Calculated properties

Calculations on the (213) surface of Ba2CuOsO6 in I4/mmm with r2SCAN yield a γ_surf of 0.67 J/m^2.
In experiments on KCl (Fm-3m), the bulk modulus is 18.2 GPa (single crystal, 295 K, from single-crystal elastic constants). With r2SCAN, we obtain for rock-salt KCl a compression modulus of 19 GPa.